PET-MAD-S 1.6 (machine-learned potential) predicts that In2B3P4As [R3m, no. 160] has a lowest optical-branch frequency at the BZ center (negative for an imaginary mode) of 35.88 1/cm. PET-OMat-S (machine-learned potential) predicts that TaAgAl [P4/nmm] has a lowest optical-branch frequency at the BZ center (negative for an imaginary mode) of 65.41 1/cm.